Simulation summary

| formula | symmetry | case | functional | maximum host-atom displacement [angstrom] |
|---|---|---|---|---|
| Sc2BiFeO6 | R3, no. 146 | neutral Bi_i, 40-atom simulation cell | DFT (PBE) | 3.810 |
| Hg2ZnTe3 | C2, no. 5 | neutral O_i, 24-atom simulation cell | r2SCAN meta-GGA | 0.397 |
| delta-MoN | P63mc | neutral C interstitial, 32-atom cell | DFT (PBE) | 0.819 |
| HfZrTi2O8 | I-4, no. 82 | neutral Vac_O (site 2 of 2), 24-atom simulation cell | DFT (PBEsol) | 0.239 |
| W | Im-3m | neutral N interstitial, 32-atom cell | DFT (PBEsol) | 0.341 |
| TaNbO5 | Pmm2, no. 25 | neutral Cu_i, 28-atom simulation cell | DFT (PBE) | 0.399 |
| body-centered cubic tantalum | - | neutral Ta_i, 32-atom simulation cell | r2SCAN meta-GGA | 0.595 |
| cubic aluminium fluoride | - | neutral F_i, 32-atom simulation cell | DFT (PBE) | 0.034 |